{"formula": "CHCHCHC* + O* → CCHCHC* + OH* on Mo(110)", "xc": "optB88-vdW//rev-vdW-DF2", "remark": "not checked against measurements", "reaction energy (each species adsorbed separately) [eV]": 0.82}